Task: estimate the GGA-PBEsol result for the (110) surface of Heusler ScPd2Al (space group Fm-3m) (6.7 Å film).
Answer: surface energy σ 1.43 J/m2

Q: What does GGA-PBEsol give for the (100) face of orthorhombic SrMg₂In₆ (space group Immm, #71) (8.9 Å thick film)?
A: The surface energy σ is 0.68 J/m2.

Q: What does r2SCAN meta-GGA give for the (010) face of orthorhombic W₂Si₃Ge (space group Amm2, #38) (9.1 Å thick film)?
A: The surface energy σ is 2.23 J/m2.

Q: What does HISS give for the (11-20) face of rhombohedral YAgAl₄Ge₂ (space group R-3m, #166) (4.2 Å thick film) (remark: doubtful: it includes the strain energy of another functional's geometry)?
A: The surface energy σ is 1.03 J/m2.